Calculated properties

Sn₃Ge₄ in C2/m / MACE-MPA-0 (machine-learned potential) / shear modulus (Hill average) 18.09 GPa / Young's modulus (Hill average) 48.15 GPa / Poisson's ratio (Hill average) 0.331 / Vickers hardness (empirical estimate) 2.731 GPa / longitudinal speed of sound in a polycrystal 3.617 km/s / transverse speed of sound in a polycrystal 1.818 km/s
Ca₂Pt₄ZnSn₃ in P4̄m2, neutral Ptᵢ, 30-atom simulation cell, with respect to the elemental phases / GGA-PBEsol / defect formation energy 0.44 eV
Hf₃Zr₄N₇ in R3, neutral V_Zr (site 1 of 2), 28-atom simulation cell, with respect to the elemental phases / mBEEF (remark: doubtful: it includes the strain energy of another functional's geometry) / defect formation energy 1.65 eV
MgHf₅N₆ in C2/m / PET-OMAD-S (machine-learned potential) / lowest optical phonon at the zone centre (negative if imaginary) 127.6 cm⁻¹